Simulation summary

Crystal & Symmetry & Case & Functional & Result & experiment \\
\hline
HgSnSr & #186 & - & r2SCAN & mass per unit volume 7.69 g/cm³; cohesive energy 2.48 eV/atom; D(EF) 0.08 per eV per atom & - \\
Br6OSi2 & #148 & - & r²SCAN+D4 & mass per unit volume 2.99 g/cm³; energy above the convex hull of competing phases 40 meV atom⁻¹ & - \\
LiS2Sb & #9 & - & r²SCAN+rVV10 & mass per unit volume 3.79 g/cm³; cohesive energy 3.41 eV/atom & - \\
MgZrH4 & P4/mmm & - & r2SCAN & mass per unit volume 3.74 g/cm³; cohesive energy 3.20 eV/atom; D(EF) 0.188 per eV per atom & - \\
PrPd4Ag5 & P4/mmm & - & r2SCAN & mass per unit volume 10.49 g/cm³; energy above the convex hull of competing phases 17 meV atom⁻¹; D(EF) 0.26 per eV per atom & - \\
Cs2H4Pd & #139 & - & r2SCAN & mass per unit volume 3.60 g/cm³; energy above the convex hull of competing phases -29 meV atom⁻¹; cohesive energy 2.46 eV/atom & - \\
Al2Mg2Sr & #139 & - & PBEsol & mass per unit volume 2.54 g/cm³; D(EF) 0.49 per eV per atom & - \\
ordered Mg0.5Zn0.5Te0.25Se0.75 & #38 & - & r²SCAN+rVV10 & mass per unit volume 4.38 g/cm³; energy above the convex hull of competing phases 67 meV atom⁻¹; cohesive energy 3.21 eV/atom & - \\
huntite-type B4LaO12Sc3 & - & - & r2SCAN & mass per unit volume 3.80 g/cm³; energy above the convex hull of competing phases -6 meV atom⁻¹; cohesive energy 7.04 eV/atom & B4LaO12Sc3 (monoclinic, C2/c): density 3.8 g/cm³ (single crystal, undoped) \\
GaO8P2Sb & #5 & - & r2SCAN & mass per unit volume 3.54 g/cm³; energy above the convex hull of competing phases 30 meV atom⁻¹; cohesive energy 5.05 eV/atom & - \\
As4Au2Ba & #139 & non-spin-polarized & r2SCAN & mass per unit volume 7.62 g/cm³; cohesive energy 3.24 eV/atom; D(EF) 0.316 per eV per atom & - \\
Cl2PSc2 & #166 & - & r²SCAN+rVV10 & mass per unit volume 3.02 g/cm³; energy above the convex hull of competing phases -53 meV atom⁻¹; cohesive energy 5.08 eV/atom; D(EF) 0.28 per eV per atom & - \\